Calculated properties

Calculations on TiMo (Cmmm) (under biaxial strain of +1% in the (001) plane, other dimensions fixed) with DFT (PBE) yield a mean nearest-neighbour distance of 2.683 Å, a minimum first-shell coordination distance d_min of Ti of 2.683 Å and a distance from titanium to the furthest atom in its first coordination sphere of 3.210 Å. With DFT (PBEsol), we obtain for SrTiO3 (Pm-3m) (keeping the SrMnO3 lattice) a mean nearest-neighbour distance of 2.052 Å and an average Ti-site bond length (6 nearest neighbors) of 1.895 Å. With DFT (PBEsol), we obtain for ordered Ga0.75Al0.25N (Pm) (under uniaxial strain of +2.4% in the [010] direction, other dimensions fixed) a mean nearest-neighbour distance of 1.932 Å, a minimum first-shell coordination distance d_min of N of 1.906 Å and a distance from nitrogen to the furthest atom in its first coordination sphere of 1.972 Å. Calculations on Ba2NbSnO6 (P4/mmm) (under biaxial strain of +1.5% in the (001) plane, other dimensions fixed) with DFT (PBE) yield a mean nearest-neighbour distance of 2.253 Å, a minimum first-shell coordination distance d_min of Nb of 1.956 Å and a distance from niobium to the furthest atom in its first coordination sphere of 2.132 Å.